DFT results

With r2SCAN, we obtain for AgNbO6U in P-31c a mean net atomic charge of Ag from Bader analysis of 0.82 e, a mean net atomic charge of U from Bader analysis of 2.97 e, a mean net atomic charge of Nb from Bader analysis of 2.80 e and a mean net atomic charge of O from Bader analysis of -1.10 e.
Calculations on Al8MgY3 in P3m1 with r2SCAN yield a density of states at the Fermi energy of 0.55 per eV per atom.